Computed values

orthorhombic SnGeSi [Imm2, no. 44] | DFT-PBEsol | volume 25.4 Å³/atom